Relaxed structures from a DFT study of C on Si's site near the interface of nitrided SiO2 on the polar faces of 4H-SiC

They can include metastable forms and reference structures, such as a clean host or a free molecule. Learned potentials proposed many of the starting structures, and made any amorphous part.

A periodic cell (C84H3N13O62Si121, charge -1, net moment 1 μB), relaxed in r2SCAN:
283
Lattice="11.0972 0 0 -0.4268 11.089 0 -0.4669 -0.38 26.8402" pbc="T T T"
C 8.002 0.7 0.566
C 2.043 2.072 0.719
C 3.304 7.295 0.699
C 0.225 7.954 0.704
C 10.142 2.936 0.821
C 6.358 6.523 0.777
N 5.021 1.384 0.933
C 1.221 5.071 0.891
N 8.393 8.788 0.909
N 5.428 9.57 0.888
N 2.469 10.257 0.944
N 10.56 10.975 0.906
N 7.11 3.612 0.983
N 4.209 4.294 0.979
N 9.264 5.829 1.029
Si 9.745 1.125 1.343
Si 5.044 7.858 1.303
Si 2.014 8.555 1.344
Si 10.067 9.294 1.323
Si 7.126 10.006 1.292
Si 1.594 0.334 1.377
Si 6.695 1.905 1.371
Si 3.774 2.597 1.377
Si 0.777 3.34 1.447
Si 2.957 5.524 1.442
Si 8.069 7.084 1.441
Si 4.155 10.762 1.382
Si 8.791 4.138 1.456
Si 5.858 4.783 1.452
Si -0.151 6.267 1.507
C 1.597 0.399 3.243
C 5.01 7.774 3.21
C 2.016 8.495 3.219
C 10.167 9.251 3.22
C 7.16 10.026 3.224
C 9.698 1.114 3.252
C 6.727 1.856 3.256
C 3.731 2.6 3.267
C 0.755 3.345 3.309
C 8.845 4.085 3.317
C 5.875 4.835 3.314
C 2.895 5.57 3.305
C 8.009 7.068 3.316
C 4.16 10.737 3.262
C -0.119 6.312 3.36
Si 6.297 0.137 3.896
Si 3.301 0.875 3.907
Si 0.319 1.605 3.901
Si 8.426 2.341 3.907
Si 5.444 3.094 3.91
Si 2.467 3.835 3.924
Si 10.557 4.578 3.941
Si 7.577 5.334 3.94
Si 4.596 6.067 3.917
Si 1.605 6.803 3.923
Si 6.71 8.295 3.885
Si 3.721 9.008 3.881
Si 0.77 9.755 3.92
Si 8.89 10.444 3.914
Si 9.714 7.603 3.974
C 0.89 9.788 5.711
C 6.3 0.132 5.792
C 3.327 0.906 5.794
C 0.317 1.614 5.786
C 8.442 2.308 5.795
C 5.457 3.101 5.797
C 2.457 3.842 5.804
C 10.548 4.615 5.815
C 7.578 5.321 5.816
C 4.589 6.059 5.802
C 1.602 6.808 5.806
C 6.695 8.266 5.787
C 3.753 8.994 5.781
C 9.677 7.716 5.899
C 8.917 10.318 5.871
Si 1.606 0.342 6.368
Si 9.732 1.04 6.405
Si 6.723 1.851 6.418
Si 3.746 2.61 6.411
Si 0.738 3.35 6.407
Si 8.849 4.071 6.41
Si 5.866 4.827 6.425
Si 2.877 5.574 6.415
Si -0.128 6.384 6.42
Si 7.983 7.062 6.44
Si 5.003 7.78 6.423
Si 2.007 8.559 6.39
Si 7.137 9.971 6.428
Si 4.151 10.729 6.405
C 9.705 9.139 6.578
C 10.036 9.236 8.128
C 1.58 0.363 8.263
C 9.685 1.099 8.276
C 6.704 1.859 8.31
C 3.73 2.605 8.293
C 0.732 3.34 8.29
C 8.826 4.081 8.284
C 5.843 4.816 8.316
C 2.873 5.562 8.297
C -0.139 6.31 8.289
C 7.96 7.029 8.328
C 4.983 7.772 8.319
C 2 8.516 8.306
C 7.101 9.989 8.317
C 4.133 10.727 8.31
Si 7.979 0.62 8.929
Si 4.991 1.363 8.933
Si 2.026 2.071 8.873
Si 10.092 2.83 8.861
Si 7.127 3.588 8.934
Si 4.137 4.325 8.945
Si 1.158 5.099 8.883
Si 9.259 5.803 8.927
Si 6.258 6.54 8.949
Si 3.271 7.284 8.945
Si 0.263 8.045 8.874
Si 8.387 8.762 8.92
Si 5.402 9.492 8.947
Si 2.417 10.235 8.933
Si -0.557 10.948 8.857
C 2.034 2.065 10.742
C 10.079 2.829 10.714
C 1.155 5.106 10.749
C -0.125 -0.121 10.796
C 7.977 0.628 10.83
C 4.984 1.364 10.834
C 7.13 3.594 10.833
C 9.261 5.796 10.833
C 6.261 6.54 10.848
C 0.256 8.03 10.818
C 8.4 8.773 10.828
C 4.137 4.326 10.86
C 3.265 7.27 10.861
C 5.399 9.48 10.852
C 2.416 10.228 10.856
Si 0.724 3.332 11.145
Si 9.703 1.13 11.414
Si 6.691 1.868 11.438
Si 8.859 4.059 11.433
Si 7.978 7.044 11.433
Si 7.108 9.993 11.449
Si 1.574 0.385 11.473
Si 3.693 2.596 11.457
Si 5.855 4.818 11.479
Si 2.834 5.541 11.485
Si -0.132 6.284 11.465
Si 4.971 7.748 11.491
Si 1.965 8.498 11.464
Si 10.102 9.275 11.457
Si 4.127 10.724 11.457
C 0.727 3.327 12.872
C 9.719 1.163 13.323
C 6.675 1.879 13.312
C 7.988 7.054 13.304
C 7.1 10.005 13.342
C 3.679 2.608 13.373
C 8.893 4.047 13.358
C 5.895 4.828 13.4
C 2.816 5.502 13.432
C -0.137 6.256 13.435
C 4.956 7.72 13.419
C 1.952 8.484 13.362
C 10.101 9.309 13.378
C 4.125 10.71 13.353
C 1.579 0.413 13.483
Si 6.245 0.155 13.944
Si 0.349 1.835 13.89
Si 8.401 2.352 13.918
Si 2.204 3.734 13.889
Si -0.382 4.383 13.893
Si 7.654 5.327 13.925
Si 3.67 8.981 13.921
Si 8.796 10.549 13.938
Si 3.321 0.884 14.003
Si 5.413 3.123 13.989
Si 9.667 7.582 13.951
Si 6.688 8.26 13.971
Si 4.542 5.961 14.057
Si 1.556 6.733 14.076
Si 0.705 9.744 14.06
C 0.724 3.298 15.194
O 7.948 5.449 15.545
H 6.702 8.252 15.453
O 3.474 8.946 15.549
O 3.628 0.966 15.634
O 8.386 2.184 15.562
O 8.549 10.732 15.58
N 6.293 0.404 15.694
O 4.545 5.679 15.705
N 9.5 7.776 15.67
N 5.368 3.1 15.757
N 0.724 9.434 15.817
N 1.623 6.801 15.864
Si 7.917 0.748 16.189
Si 5.048 1.459 16.293
H 0.705 3.273 16.283
Si 2.121 8.445 16.289
Si 8.984 6.321 16.431
Si 5.01 4.493 16.734
O 10.354 5.446 16.713
Si -0.63 8.779 16.697
Si 0.607 6.263 17.18
O 6.124 5.169 17.718
O 0.024 7.691 17.729
O 7.917 0.863 17.772
O 3.92 3.932 17.844
O 8.226 6.771 17.759
O 2.582 8.44 17.82
O 9.754 9.691 17.834
O 4.899 1.51 17.913
Si 6.878 6.345 18.527
O 1.16 5.664 18.61
O 5.961 7.673 18.697
O 0.285 0.649 18.826
Si 3.999 2.586 18.759
O 2.512 1.996 18.975
Si 10.011 10.471 19.221
Si 7.624 0.385 19.277
O 6.031 10.339 19.33
Si 2.468 8.86 19.359
O 2.082 10.43 19.39
Si 1.721 0.745 19.576
Si 5.538 8.835 19.747
O 9.006 -0.238 19.796
O 7.437 5.807 19.939
Si 0.682 6.381 20.029
O 3.947 8.772 19.992
O 7.413 1.736 20.136
O 10.14 6.219 20.117
O 1.431 7.842 20.094
O 4.631 2.792 20.224
O -0.376 9.812 20.564
Si 8.807 5.518 20.755
O 8.934 3.889 20.862
O 1.407 0.874 21.175
O 6.224 8.446 21.15
Si 7.923 2.707 21.342
O 1.187 5.661 21.396
Si 5.136 2.613 21.748
Si 0.209 10.677 21.835
O 6.554 3.389 21.9
O 5.458 1.074 22.167
O 8.578 6.131 22.223
O 7.599 10.419 22.16
O 8.651 1.831 22.497
Si 6.609 9.201 22.511
O 10.523 0.04 22.779
O 3.995 3.121 22.754
O 1.27 9.914 22.796
Si 8.967 0.323 23.011
Si 1.297 5.785 23.003
O 5.317 9.809 23.26
O 2.347 6.931 23.442
Si 5.293 0.239 23.548
O 1.85 4.377 23.54
Si 7.742 6.603 23.503
O 7.345 8.155 23.451
O 6.413 5.695 23.679
O -0.093 6.115 23.747
O 3.727 0.231 23.862
Si 3.198 3.665 24.043
Si 2.044 10.365 24.16
O 8.618 0 24.573
O 4.601 7.317 24.667
O 6.15 0.864 24.791
O 4.216 4.679 24.782
Si 5.31 5.865 24.842
O 8.651 6.537 24.814
Si 3.005 7.526 24.788
O 2.588 9.063 24.921
O 1.514 0.14 25.121
O 2.657 2.534 25.063
Si 10.136 6.045 25.118
O -0.044 2.162 25.216
O 8.285 2.353 25.359
Si 7.612 0.855 25.538
O 9.98 4.462 25.474
Si 1.434 1.659 25.694
Si 9.744 2.904 25.846
O 2.555 6.701 26.115
O -0.276 7.141 26.131
O 6.14 5.885 26.219
H 0.786 4.709 26.641

A periodic cell (C84H3N13O62Si121, charge +1, net moment 1 μB), relaxed in r2SCAN:
283
Lattice="11.0972 0 0 -0.4268 11.089 0 -0.4669 -0.38 26.8402" pbc="T T T"
C 7.972 0.714 0.536
C 2.01 2.062 0.734
C 3.27 7.298 0.71
C 0.193 7.96 0.698
C 10.116 2.956 0.795
C 6.334 6.527 0.777
N 4.99 1.384 0.929
C 1.199 5.072 0.886
N 8.36 8.798 0.891
N 5.385 9.575 0.863
N 10.528 10.982 0.902
N 7.083 3.619 0.978
N 4.182 4.291 0.992
N 9.239 5.84 1.027
N 2.429 10.255 0.959
Si 7.082 10.02 1.237
Si 9.713 1.154 1.294
Si 6.668 1.911 1.344
Si 5.013 7.863 1.282
Si 1.974 8.561 1.348
Si 10.029 9.304 1.286
Si 1.556 0.324 1.376
Si 3.743 2.593 1.37
Si 0.748 3.341 1.43
Si 8.765 4.148 1.43
Si 5.832 4.786 1.445
Si 2.933 5.523 1.435
Si 8.047 7.094 1.426
Si 4.122 10.766 1.359
Si -0.174 6.267 1.484
C 9.669 1.157 3.197
C 6.697 1.866 3.241
C 4.981 7.783 3.207
C 10.096 9.266 3.209
C 7.101 10.039 3.167
C 1.551 0.363 3.292
C 3.699 2.59 3.271
C 0.732 3.343 3.303
C 8.821 4.103 3.302
C 5.854 4.839 3.315
C 2.875 5.568 3.306
C -0.134 6.313 3.349
C 7.993 7.083 3.324
C 1.964 8.507 3.262
C 4.123 10.739 3.252
Si 8.803 10.517 3.81
Si 6.257 0.151 3.869
Si 3.266 0.865 3.899
Si 0.28 1.612 3.887
Si 8.393 2.368 3.881
Si 5.417 3.096 3.9
Si 2.444 3.831 3.916
Si 10.534 4.575 3.924
Si 7.558 5.347 3.929
Si 4.578 6.069 3.908
Si 1.589 6.786 3.917
Si 9.707 7.6 3.945
Si 6.687 8.315 3.862
Si 3.692 9.015 3.865
Si 0.66 9.718 3.911
C 8.685 10.619 5.67
C 6.247 0.149 5.775
C 3.246 0.842 5.794
C 0.285 1.61 5.781
C 8.398 2.375 5.779
C 5.425 3.098 5.791
C 2.443 3.829 5.801
C 10.54 4.592 5.806
C 7.586 5.367 5.811
C 4.582 6.065 5.797
C 1.598 6.779 5.81
C 6.686 8.295 5.774
C 3.683 9.009 5.777
C 9.78 7.748 5.901
C 0.522 9.635 5.886
Si 1.528 0.345 6.427
Si 9.68 1.134 6.394
Si 6.699 1.865 6.415
Si 3.715 2.587 6.415
Si 0.737 3.339 6.414
Si 8.831 4.099 6.414
Si 5.862 4.836 6.425
Si 2.89 5.547 6.423
Si -0.091 6.299 6.438
Si 7.999 7.103 6.446
Si 4.986 7.78 6.424
Si 7.098 10.005 6.406
Si 4.122 10.728 6.419
Si 2.012 8.475 6.453
C 10.401 8.983 6.567
C 10.163 9.215 8.076
C 1.598 0.359 8.285
C 9.695 1.089 8.263
C 6.711 1.856 8.303
C 3.738 2.594 8.291
C 0.742 3.327 8.289
C 8.835 4.078 8.281
C 5.856 4.816 8.31
C 2.886 5.553 8.298
C -0.122 6.291 8.296
C 7.986 7.03 8.316
C 5 7.771 8.31
C 2.022 8.499 8.33
C 7.139 9.989 8.289
C 4.149 10.719 8.311
Si 7.992 0.622 8.93
Si 5.005 1.36 8.944
Si 2.043 2.075 8.895
Si 10.103 2.826 8.871
Si 7.137 3.584 8.94
Si 1.179 5.075 8.903
Si 9.274 5.788 8.941
Si 0.329 7.985 8.947
Si 8.433 8.754 8.88
Si -0.526 10.962 8.876
Si 4.155 4.316 8.954
Si 6.276 6.537 8.95
Si 3.307 7.263 8.97
Si 5.431 9.486 8.95
Si 2.446 10.229 8.964
C 10.097 2.824 10.715
C -0.104 -0.126 10.794
C 7.996 0.627 10.821
C 5.001 1.358 10.834
C 2.052 2.059 10.75
C 7.147 3.59 10.83
C 1.176 5.097 10.757
C 9.282 5.789 10.832
C 6.285 6.538 10.839
C 0.285 8.013 10.842
C 8.445 8.776 10.786
C 5.427 9.475 10.844
C 4.156 4.319 10.858
C 3.291 7.26 10.867
C 2.437 10.22 10.864
Si 0.741 3.324 11.162
Si 9.719 1.127 11.423
Si 6.709 1.865 11.445
Si 8.875 4.052 11.445
Si 8.005 7.044 11.426
Si 7.137 9.992 11.442
Si 1.596 0.381 11.494
Si 3.714 2.591 11.471
Si 5.875 4.814 11.486
Si 2.856 5.53 11.503
Si -0.113 6.264 11.493
Si 4.999 7.744 11.502
Si 1.998 8.489 11.49
Si 10.129 9.272 11.47
Si 4.154 10.719 11.469
C 0.745 3.322 12.883
C 9.74 1.158 13.321
C 6.696 1.876 13.31
C 8.011 7.057 13.289
C 7.125 9.999 13.329
C 3.699 2.603 13.376
C 8.912 4.043 13.359
C 5.915 4.825 13.395
C 2.835 5.495 13.435
C -0.118 6.247 13.442
C 4.98 7.716 13.417
C 1.976 8.476 13.369
C 10.124 9.305 13.374
C 4.148 10.703 13.354
C 1.6 0.407 13.484
Si 6.268 0.151 13.95
Si 0.368 1.829 13.902
Si 8.419 2.348 13.924
Si 2.223 3.727 13.902
Si -0.365 4.375 13.911
Si 7.673 5.328 13.924
Si 3.693 8.975 13.934
Si 8.816 10.545 13.942
Si 3.345 0.879 14.011
Si 5.435 3.121 13.999
Si 9.686 7.579 13.96
Si 6.712 8.258 13.97
Si 4.563 5.956 14.064
Si 1.576 6.724 14.092
Si 0.728 9.736 14.072
C 0.742 3.289 15.204
O 7.959 5.461 15.536
H 6.729 8.255 15.45
O 3.65 0.96 15.634
O 8.409 2.179 15.561
O 3.493 8.934 15.554
O 8.566 10.73 15.575
N 6.314 0.403 15.692
O 4.564 5.675 15.701
N 9.511 7.781 15.667
N 5.389 3.098 15.757
N 0.745 9.425 15.816
N 1.638 6.791 15.867
Si 7.938 0.746 16.198
Si 5.068 1.458 16.303
H 0.725 3.262 16.293
Si 2.141 8.433 16.303
Si 8.991 6.328 16.438
Si 5.024 4.492 16.742
O 10.361 5.449 16.7
Si -0.616 8.783 16.703
Si 0.615 6.256 17.189
O 6.136 5.171 17.718
O 0.035 7.689 17.724
O 7.93 0.866 17.775
O 3.922 3.929 17.831
O 8.223 6.784 17.754
O 2.602 8.41 17.827
O 9.772 9.702 17.827
O 4.913 1.517 17.918
Si 6.876 6.358 18.53
O 1.159 5.657 18.616
O 5.947 7.678 18.688
O 0.264 0.667 18.845
Si 3.994 2.589 18.757
O 2.511 1.987 18.954
Si 10.006 10.474 19.227
Si 7.618 0.381 19.279
O 6.016 10.346 19.312
O 2.058 10.42 19.348
Si 2.465 8.856 19.361
Si 1.717 0.742 19.567
Si 5.529 8.843 19.738
O 8.989 -0.266 19.794
O 7.438 5.829 19.942
Si 0.684 6.378 20.037
O 3.941 8.787 20.002
O 7.409 1.731 20.138
O 10.144 6.22 20.127
O 1.428 7.84 20.096
O 4.607 2.812 20.227
O -0.379 9.811 20.565
Si 8.804 5.523 20.756
O 8.921 3.894 20.855
O 6.228 8.458 21.137
O 1.435 0.857 21.174
Si 7.912 2.714 21.337
O 1.198 5.659 21.402
Si 5.119 2.624 21.745
Si 0.21 10.676 21.83
O 6.541 3.389 21.899
O 5.423 1.077 22.148
O 8.569 6.123 22.231
O 7.586 10.436 22.164
O 8.643 1.847 22.5
Si 6.599 9.213 22.499
O 10.524 0.059 22.769
O 3.99 3.131 22.774
O 1.251 9.904 22.809
Si 8.968 0.338 22.996
Si 1.302 5.79 23.005
O 5.3 9.811 23.248
O 7.329 8.167 23.446
Si 5.268 0.241 23.525
Si 7.725 6.616 23.494
O 2.362 6.925 23.455
O 1.834 4.383 23.569
O 6.392 5.713 23.687
O -0.088 6.147 23.744
O 3.709 0.231 23.874
Si 3.188 3.67 24.057
Si 2.028 10.361 24.162
O 8.623 0.027 24.569
O 4.588 7.325 24.748
O 6.13 0.876 24.768
O 4.199 4.687 24.813
O 8.634 6.555 24.813
Si 2.988 7.533 24.806
Si 5.299 5.868 24.854
O 2.566 9.067 24.946
O 1.5 0.136 25.137
O 2.646 2.544 25.092
Si 10.123 6.069 25.093
O -0.059 2.171 25.217
O 8.258 2.385 25.348
Si 7.591 0.88 25.494
O 9.977 4.487 25.47
Si 1.417 1.657 25.685
Si 9.725 2.927 25.813
O 2.5 6.716 26.137
O -0.297 7.157 26.134
O 6.144 5.869 26.233
H 0.766 4.708 26.636

A periodic cell (C84H3N13O62Si121, charge +1, net moment 1 μB), relaxed in r2SCAN:
283
Lattice="11.0972 0 0 -0.4268 11.089 0 -0.4669 -0.38 26.8402" pbc="T T T"
C 8.001 0.701 0.56
C 2.039 2.073 0.716
C 3.3 7.292 0.689
C 0.221 7.952 0.689
C 10.138 2.935 0.817
C 6.358 6.521 0.766
N 5.019 1.385 0.932
C 1.216 5.071 0.893
N 8.393 8.79 0.907
N 5.428 9.572 0.885
N 2.468 10.258 0.945
N 10.559 10.976 0.905
N 7.107 3.612 0.985
N 4.205 4.295 0.982
N 9.261 5.828 1.035
Si 9.739 1.128 1.325
Si 5.043 7.856 1.278
Si 2.012 8.556 1.32
Si 10.065 9.295 1.288
Si 7.124 10.013 1.268
Si 1.595 0.339 1.35
Si 6.695 1.905 1.355
Si 3.77 2.598 1.361
Si 0.772 3.338 1.435
Si 8.788 4.135 1.442
Si 5.854 4.783 1.44
Si 2.954 5.524 1.431
Si 8.066 7.082 1.422
Si 4.157 10.766 1.362
Si -0.156 6.267 1.494
C 1.598 0.397 3.24
C 5.006 7.773 3.201
C 2.013 8.498 3.217
C 10.158 9.249 3.21
C 7.156 10.024 3.218
C 9.697 1.11 3.255
C 6.725 1.857 3.251
C 3.728 2.601 3.262
C 0.751 3.343 3.306
C 8.842 4.084 3.314
C 5.871 4.835 3.311
C 2.889 5.571 3.303
C 8.002 7.069 3.312
C 4.162 10.737 3.254
C -0.125 6.316 3.363
Si 0.757 9.753 3.844
Si 6.297 0.141 3.88
Si 3.307 0.879 3.886
Si 0.314 1.609 3.89
Si 8.421 2.342 3.9
Si 5.442 3.094 3.9
Si 2.463 3.834 3.915
Si 10.552 4.575 3.934
Si 7.573 5.331 3.926
Si 4.591 6.065 3.907
Si 1.602 6.798 3.913
Si 9.699 7.6 3.945
Si 6.701 8.295 3.867
Si 3.725 9.009 3.856
Si 8.878 10.442 3.882
C 0.909 9.794 5.701
C 6.312 0.132 5.784
C 3.321 0.886 5.783
C 0.307 1.614 5.783
C 8.438 2.308 5.793
C 5.453 3.096 5.792
C 2.451 3.836 5.8
C 10.542 4.615 5.812
C 7.584 5.329 5.809
C 4.582 6.059 5.797
C 1.589 6.801 5.804
C 6.687 8.272 5.78
C 3.729 9.005 5.769
C 9.703 7.764 5.898
C 8.972 10.298 5.871
Si 1.602 0.398 6.399
Si 9.725 1.063 6.424
Si 6.721 1.857 6.423
Si 3.741 2.611 6.414
Si 0.735 3.357 6.413
Si 8.848 4.069 6.416
Si 5.859 4.827 6.427
Si 2.875 5.561 6.419
Si -0.127 6.359 6.439
Si 7.95 7.055 6.446
Si 4.986 7.772 6.426
Si 2.026 8.506 6.427
Si 7.113 9.965 6.436
Si 4.155 10.727 6.413
C 9.746 9.149 6.557
C 10.062 9.244 8.072
C 1.576 0.361 8.268
C 9.678 1.108 8.28
C 6.701 1.859 8.308
C 3.727 2.601 8.29
C 0.729 3.338 8.289
C 8.821 4.082 8.283
C 5.842 4.817 8.312
C 2.872 5.56 8.295
C -0.142 6.299 8.293
C 7.965 7.035 8.318
C 4.981 7.775 8.313
C 1.993 8.514 8.312
C 7.109 9.991 8.309
C 4.133 10.726 8.307
Si -0.139 -0.114 8.873
Si 7.974 0.631 8.943
Si 4.99 1.366 8.944
Si 2.026 2.079 8.889
Si 10.09 2.84 8.875
Si 7.124 3.589 8.944
Si 1.162 5.09 8.897
Si 9.258 5.793 8.941
Si 0.267 8.017 8.893
Si 8.366 8.757 8.931
Si 4.137 4.323 8.955
Si 6.251 6.536 8.957
Si 3.274 7.274 8.963
Si 5.398 9.491 8.958
Si 2.421 10.236 8.95
C 2.034 2.066 10.746
C 10.08 2.831 10.718
C -0.123 -0.12 10.792
C 7.977 0.631 10.829
C 4.984 1.365 10.834
C 7.13 3.595 10.834
C 1.157 5.106 10.752
C 9.262 5.795 10.833
C 6.264 6.542 10.844
C 0.257 8.029 10.814
C 8.414 8.777 10.813
C 5.404 9.481 10.848
C 4.138 4.326 10.859
C 3.268 7.269 10.862
C 2.418 10.229 10.855
Si 0.725 3.333 11.159
Si 9.703 1.134 11.426
Si 6.69 1.871 11.449
Si 8.858 4.058 11.448
Si 7.982 7.041 11.438
Si 1.578 0.387 11.489
Si 3.695 2.597 11.47
Si 5.856 4.817 11.49
Si 2.836 5.538 11.5
Si -0.131 6.28 11.481
Si 4.974 7.748 11.503
Si 1.969 8.497 11.475
Si 10.111 9.278 11.469
Si 7.11 9.999 11.455
Si 4.131 10.726 11.467
C 0.729 3.328 12.88
C 9.722 1.163 13.324
C 6.677 1.881 13.313
C 7.991 7.059 13.298
C 7.104 10.004 13.337
C 3.681 2.609 13.375
C 8.895 4.047 13.361
C 5.897 4.829 13.399
C 2.817 5.502 13.432
C -0.135 6.257 13.435
C 4.959 7.72 13.418
C 1.954 8.484 13.358
C 10.105 9.31 13.373
C 4.128 10.71 13.351
C 1.582 0.413 13.481
Si 0.351 1.836 13.9
Si 8.402 2.352 13.928
Si 2.206 3.734 13.9
Si -0.381 4.383 13.907
Si 7.655 5.33 13.931
Si 3.671 8.982 13.926
Si 8.798 10.55 13.944
Si 6.248 0.157 13.952
Si 3.325 0.885 14.009
Si 5.416 3.125 14.001
Si 9.669 7.584 13.959
Si 6.69 8.261 13.976
Si 4.544 5.96 14.067
Si 1.559 6.734 14.086
Si 0.709 9.742 14.068
C 0.726 3.296 15.201
O 7.948 5.46 15.541
H 6.705 8.257 15.456
O 3.472 8.946 15.546
O 3.632 0.965 15.632
O 8.39 2.181 15.565
O 8.55 10.732 15.578
N 6.296 0.405 15.693
O 4.546 5.676 15.704
N 9.497 7.783 15.668
N 5.371 3.1 15.758
N 0.727 9.433 15.813
N 1.627 6.801 15.861
Si 7.92 0.747 16.201
Si 5.051 1.46 16.302
H 0.709 3.269 16.29
Si 2.124 8.444 16.3
Si 8.984 6.327 16.438
Si 5.014 4.495 16.745
O 10.357 5.45 16.694
Si -0.63 8.785 16.703
Si 0.609 6.26 17.182
O 6.131 5.174 17.715
O 0.026 7.691 17.721
O 7.916 0.861 17.778
O 3.921 3.93 17.843
O 8.226 6.777 17.76
O 2.59 8.431 17.823
O 9.759 9.7 17.831
O 4.902 1.512 17.917
Si 6.878 6.35 18.535
O 1.16 5.66 18.605
O 5.958 7.674 18.699
O 0.28 0.654 18.837
Si 3.998 2.587 18.766
O 2.513 1.994 18.974
Si 10.011 10.472 19.228
Si 7.621 0.38 19.287
O 6.025 10.34 19.332
Si 2.469 8.857 19.364
O 2.076 10.425 19.377
Si 1.722 0.743 19.578
O 9.001 -0.25 19.8
Si 5.535 8.835 19.75
O 7.442 5.808 19.942
Si 0.687 6.375 20.028
O 3.946 8.773 20
O 7.416 1.732 20.145
O 10.146 6.214 20.117
O 1.431 7.837 20.092
O 4.632 2.798 20.227
O -0.374 9.807 20.566
Si 8.812 5.516 20.755
O 8.937 3.888 20.867
O 1.421 0.862 21.181
O 6.226 8.445 21.152
Si 7.927 2.707 21.346
O 1.199 5.652 21.393
Si 5.139 2.614 21.748
Si 0.214 10.669 21.834
O 6.557 3.385 21.909
O 5.448 1.072 22.167
O 8.584 6.131 22.224
O 7.595 10.425 22.168
O 8.657 1.835 22.507
Si 6.608 9.202 22.511
O 10.53 0.038 22.783
O 4.001 3.123 22.761
O 1.267 9.903 22.805
Si 8.975 0.325 23.004
Si 1.308 5.78 22.995
O 5.314 9.804 23.266
O 2.364 6.92 23.441
Si 5.286 0.234 23.542
Si 7.741 6.609 23.494
O 7.345 8.161 23.458
O 1.848 4.375 23.554
O 6.409 5.703 23.677
O -0.081 6.121 23.743
O 3.725 0.224 23.881
Si 3.202 3.666 24.043
Si 2.041 10.355 24.161
O 8.632 0.01 24.577
O 4.603 7.319 24.718
O 6.143 0.861 24.793
O 4.215 4.68 24.798
Si 5.313 5.862 24.84
O 8.648 6.534 24.814
Si 3.003 7.522 24.788
O 2.574 9.055 24.941
O 1.514 0.132 25.136
O 2.662 2.538 25.075
Si 10.136 6.048 25.096
O -0.047 2.161 25.217
O 8.274 2.366 25.366
Si 7.609 0.861 25.512
O 9.987 4.47 25.487
Si 1.435 1.658 25.675
Si 9.74 2.908 25.829
O 2.533 6.696 26.119
O -0.279 7.139 26.13
O 6.154 5.864 26.221
H 0.776 4.712 26.643
